formula & symmetry & case & method & ionization energy [eV] \\
\hline
Sc$_{2}$AlN$_{3}$(100) surface & Cmc2$_{1}$ & 10.6 Å film & PW91 & 2.8 \\
tungsten diselenide (WSe$_{2}$) & - & two-dimensional structure & DFT-PBEsol & 5.1 \\
NaZnAs & P4/nmm & (100) surface, 8.2 Å film & DFT-PBEsol & 3.5 \\
WMoTe$_{4}$ & C2/m & two-dimensional structure, 2 layers & DFT-PBEsol & 4.7 \\